First-principles data

r2SCAN gives As on Ga's site next to a vacancy of Ga in zinc-blende GaAs in F-43m (net spin 1 μB at charge 0 and 0 μB at charge -1) (remark: depends on the cell's size; this method missed its lab check) a (0/-) defect level above the top of the valence band of 0.20 eV and a (0/-) defect level below the bottom of the conduction band of 0.76 eV.
HSE06 predicts that the point defect Os_Al in wurtzite AlN (total spin moment of 0 μB in the +1 charge state and 1 μB in the 0 charge state) has a (+/0) defect level above the top of the valence band of 3.19 eV and a (+/0) defect level below the bottom of the conduction band of 2.40 eV.
DD-r²SCAN gives the (Ge_Al + Zr_Al) complex in alpha-Al2O3 in R-3c (energetically preferred configuration in each charge state) (remark: not checked against measurements) a (-/2-) defect level above the top of the valence band of 8.21 eV, a pressure coefficient of the (-1/-2) transition level relative to the valence band maximum of 30 meV/GPa and a pressure derivative of the (-1/-2) level depth below the conduction-band minimum of 21 meV/GPa.
rev-vdW-DF2 predicts that isolated Cl adatom on an unsupported SnO monolayer (remark: such values missed their lab check) has a (+/-) defect level above the top of the valence band of 1.01 eV, a (+/-) defect level below the bottom of the conduction band of 2.04 eV and a charge-state transition energy E(+1/-1) on the absolute vacuum scale of -4.57 eV.
r2SCAN predicts that the (Pt_Si + Se_Si) complex in diamond cubic Si (total spin moment of 0 μB in the +2 charge state and 1 μB in the +1 charge state) (remark: this method missed its lab check) has a (2+/+) defect level above the top of the valence band of 0.12 eV and a (2+/+) defect level below the bottom of the conduction band of 0.65 eV.
r2SCAN predicts that the point defect Re_In in zinc-blende InP (total spin moment of 1 μB in the +1 charge state and 0 μB in the 0 charge state) (remark: this method missed its lab check) has a (+/0) defect level above the top of the valence band of 0.38 eV and a (+/0) defect level below the bottom of the conduction band of 0.65 eV.
HSE06 gives the (P_Si + P_Si) complex in beta-Si3N4 in P63/m (total spin moment of 1 μB in the -1 charge state and 0 μB in the -2 charge state) (remark: it has rearranged away from the named sites; one charge is never the lowest (negative U)) a (-/2-) defect level above the top of the valence band of 4.28 eV and a (-/2-) defect level below the bottom of the conduction band of 1.49 eV.
DD-r²SCAN gives the (F_O + v_Ga) complex in beta-Ga2O3 in C2/m (4 O around the Ga site (mean 1.84 Å) and 3 Ga around the O site (mean 1.91 Å), M = 1 μ_B for charge -1, 0 μ_B for charge -2, charge -1 in its metastable form) a (-/2-) defect level above the top of the valence band of 2.34 eV and a (-/2-) defect level below the bottom of the conduction band of 3.20 eV.
HSE06 gives the point defect Ta_Sb in orthorhombic Sb2Se3 (at the 4c position, 5 × Se at ⟨d⟩ = 2.84 Å) (remark: spin-orbit coupling matters here, and is left out; less sure for a partly filled d or f shell) a (2+/+) defect level above the top of the valence band of 1.05 eV and a (2+/+) defect level below the bottom of the conduction band of 0.40 eV.
DD-RSH-CAM predicts that the point defect W_Ga in ordered Ga0.25Al0.75P in P-43m (ordered alloy) (remark: spin-orbit coupling matters here, and is left out; less sure for a partly filled d or f shell) has a (+/0) defect level above the top of the valence band of 1.61 eV, a (+/0) defect level below the bottom of the conduction band of 0.85 eV, a (0/-) defect level above the top of the valence band of 2.15 eV and a (0/-) defect level below the bottom of the conduction band of 0.32 eV.
G0W0 from r²SCAN + r²SCAN relaxation energies predicts that the point defect Ni_i in ordered Mg0.25Zn0.75Se in P-43m (ordered alloy) (remark: a lower state may be missing; less sure for a partly filled d or f shell; the host's gap may be too narrow; not converged with the cell's size; not checked against measurements) has a (+/0) defect level above the top of the valence band of 2.00 eV.
r2SCAN predicts that the point defect Pt_Zn in wurtzite ZnO (spin magnetic moments of 0 and 1 μB in charge states 0 and -1, respectively, metastable in charge state 0) (remark: one charge would lose its carrier to a band; this method missed its lab check) has a (0/-) defect level above the top of the valence band of 1.27 eV and a (0/-) defect level below the bottom of the conduction band of -0.01 eV.
r²SCAN with HSE06 band edges gives the point defect Sb_Al in MgAl2O4 spinel in Fd-3m (remark: the host's gap may be too narrow) a (0/2-) defect level above the top of the valence band of 6.23 eV and a (0/2-) defect level below the bottom of the conduction band of 0.95 eV.
r²SCAN with HSE06 band edges predicts that the point defect Ti_Zn in ordered ZnSe0.25S0.75 in P-43m (ordered alloy) (remark: less sure for a partly filled d or f shell; the host's gap may be too narrow; this method missed its lab check) has a (2+/+) defect level above the top of the valence band of 0.88 eV, a (2+/+) defect level below the bottom of the conduction band of 2.15 eV, a (+/0) defect level above the top of the valence band of 1.80 eV and a (+/0) defect level below the bottom of the conduction band of 1.23 eV.
DD-RSH-CAM gives the point defect Ir_In in InSb-I (remark: an unsure finite-size correction; spin-orbit coupling matters here, and is left out; less sure for a partly filled d or f shell; this method missed its lab check) a (+/0) defect level above the top of the valence band of 0.13 eV and a (+/0) defect level below the bottom of the conduction band of 0.30 eV.
r²SCAN with HSE06 band edges + a polaron self-interaction correction gives the point defect Pt_Ti in tetragonal perovskite PbTiO3 (remark: spin-orbit coupling matters here, and is left out; less sure for a partly filled d or f shell; the host's gap is unsure) a (+/0) defect level above the top of the valence band of 0.43 eV and a (+/0) defect level below the bottom of the conduction band of 2.62 eV.
HSE06 gives the point defect Mo_Cd in cubic CdTe (remark: spin-orbit coupling matters here, and is left out; less sure for a partly filled d or f shell) a (2+/+) defect level above the top of the valence band of 0.38 eV, a (2+/+) defect level below the bottom of the conduction band of 1.19 eV, a (+/0) defect level above the top of the valence band of 0.91 eV and a (+/0) defect level below the bottom of the conduction band of 0.67 eV.
HSE06 gives interstitial Al in 2H-MoTe2 in P63/mmc (remark: a lower state may be missing; may be too deep; this method missed its lab check) a (0/-) defect level above the top of the valence band of 0.41 eV and a (0/-) defect level below the bottom of the conduction band of 0.80 eV.
DD-RSH-CAM gives the point defect B_O in B-Ta2O5 in C2/c (occupying 8f with 2 Ta neighbours at an average 1.92 Å) (remark: an unsure finite-size correction) a (5+/3+) defect level above the top of the valence band of 4.21 eV and a (5+/3+) defect level below the bottom of the conduction band of 1.43 eV.
r2SCAN gives the (C_O + Ga_In) complex in c-In2O3 (energetically preferred configuration in each charge state) (remark: not checked against measurements) a (4+/3+) defect level above the top of the valence band of 1.29 eV, a pressure coefficient of the (+4/+3) transition level relative to the valence band maximum of 1 meV/GPa and a pressure derivative of the (+4/+3) level depth below the conduction-band minimum of 33 meV/GPa.
DD-RSH-CAM predicts that Gd on Ga's site in GaAl7N8 in Cm (an ordered alloy) (remark: 4f levels left out) has a (+/0) defect level above the top of the valence band of 0.86 eV and a (+/0) defect level below the bottom of the conduction band of 5.12 eV.
HSE06 predicts that the (Cd_Ga + Zn_Ga) complex in zinc-blende GaP (energetically preferred configuration in each charge state) (remark: not checked against measurements) has a (0/-) defect level above the top of the valence band of 0.06 eV, a pressure coefficient of the (0/-1) transition level relative to the valence band maximum of 2 meV/GPa and a pressure derivative of the (0/-1) level depth below the conduction-band minimum of -22 meV/GPa.
HSE06 gives the (v_Zn + H_i) complex in zinc-blende ZnTe (energetically preferred configuration in each charge state) (remark: not checked against measurements) a (0/-) defect level above the top of the valence band of 0.16 eV, a pressure coefficient of the (0/-1) transition level relative to the valence band maximum of -17 meV/GPa and a pressure derivative of the (0/-1) level depth below the conduction-band minimum of 126 meV/GPa.
HSE06 on r²SCAN geometries gives Ni_i in a-Si:H ([H] = 10 at.%) (averaged over cells with only the lowest-energy site of each counted) (remark: not checked against measurements; a learned potential made the glass; an electronic state is unsure) a (0/-) defect level above the top of the valence band of 1.41 eV.
r²SCAN+rVV10 on r²SCAN geometries gives amorphous TeO2 with one added Mo atom (averaged over cells with only the lowest-energy site of each counted) (remark: not checked against measurements; a learned potential made the glass) a (6+/5+) defect level above the top of the valence band of 1.11 eV.
r2SCAN gives amorphous LaAlO3 with one added Y atom (averaged over cells with only the lowest-energy site of each counted) (remark: not checked against measurements; a learned potential made the glass; charge or spin leaves the guest in some cells) a (3+/2+) defect level above the top of the valence band of 3.22 eV.
HSE06 predicts that the point defect Na_Ge in zinc-blende Ge0.5Si0.5 has a (+/0) defect level above the top of the valence band of 0.24 eV and a (+/0) defect level below the bottom of the conduction band of 0.85 eV.
r2SCAN gives the (Sc_Hf + Si_Hf) complex in HfO2 in Pca21 (energetically preferred configuration in each charge state) (remark: not checked against measurements) a (-/2-) defect level above the top of the valence band of 4.17 eV, a pressure coefficient of the (-1/-2) transition level relative to the valence band maximum of 40 meV/GPa and a pressure derivative of the (-1/-2) level depth below the conduction-band minimum of -29 meV/GPa.
r²SCAN+rVV10 predicts that an adatom of Cr on free-standing monolayer phosphorene (remark: the same atoms are lower as another defect; such values missed their lab check) has a (+/0) defect level above the top of the valence band of 0.44 eV, a (+/0) defect level below the bottom of the conduction band of 0.59 eV and a charge-state transition energy E(+1/0) on the absolute vacuum scale of -4.76 eV.
G0W0 from r²SCAN + r²SCAN+rVV10 relaxation energies predicts that the point defect Zr_Mg in ordered Mg0.75Cd0.25Te in P-43m (ordered alloy) (remark: spin-orbit coupling matters here, and is left out; less sure for a partly filled d or f shell; the host's gap may be too narrow; not converged with the cell's size; not checked against measurements) has a (2+/+) defect level above the top of the valence band of 1.54 eV.
r²SCAN+rVV10 with HSE06 band edges predicts that the point defect Pd_Al in ordered AlSb0.75As0.25 in P-43m (ordered alloy) (remark: spin-orbit coupling matters here, and is left out; less sure for a partly filled d or f shell; a charge may not be stable) has a (-/2-) defect level above the top of the valence band of 1.40 eV and a (-/2-) defect level below the bottom of the conduction band of 0.03 eV.
DD-PBE0 on r²SCAN geometries gives amorphous Al2O3 with one added Tl atom (averaged over cells with only the lowest-energy site of each counted) (remark: not checked against measurements; a learned potential made the glass) a (3+/+) defect level above the top of the valence band of 2.16 eV.